Computed values

Formula; Space group; System; Functional; Result
Y2AlCr2F15; R-3c, no. 167; -; DFT (r2SCAN); "volumetric mass density 3.57 g/cm3; signed distance to the hull of all other phases (positive above) 39 meV atom⁻¹; cohesive energy of the solid 5.37 eV atom⁻¹"
Ca7Mn16SiAs16; Cm, no. 8; -; DFT (r2SCAN); magnetic moment 0.00 μB per atom
Mg8RhTi31N40; P4/m, no. 83; neutral point defect V_N, at the N-rich extreme; DFT (r2SCAN); defect formation energy -0.15 eV
ZrNi4As2; P42/mnm, no. 136; -; DFT (LDA); atomic volume 12.6 Å^3/atom